crystal, case, method, remark, result
reaction Ru(CH2CHCHCH2)(PhEt)* → Ru(PhEt)* + CH2CHCHCH2* on Ru(0001) precovered with 7.5 H per nm², "1.59 nm² cell, PhEt: ethylbenzene", harmonic transition-state theory on optB88-vdW//rev-vdW-DF2, "the same calculation in rev-vdW-DF2 missed its lab check on clean surfaces' barriers; the barrier may be far too high, as the path may not begin at the reactant's lowest pose; DFT didn't follow the whole path; may be too fast, as any rise to the separated fragments isn't counted", "log10 of the forward rate constant in s⁻¹ (200 °C) 2.0; log10 of the forward rate constant in s⁻¹ (300 °C) 3.9; log10 of the forward rate constant in s⁻¹ (400 °C) 5.2; log10 of the reaction probability per collision from the gas (300 °C, if the layer doesn't block it) 0.0"
BOH(ads) → OH(ads) + B(ads) on the Mo(110) surface, -, harmonic transition-state theory on RPBE//rev-vdW-DF2, -, "log10 of the forward rate constant in s⁻¹ (200 °C) -5.1; log10 of the forward rate constant in s⁻¹ (300 °C) -2.2; log10 of the forward rate constant in s⁻¹ (400 °C) -0.1; log10 of the backward rate constant in s⁻¹ (300 °C, per site at unit coverages) 1.8"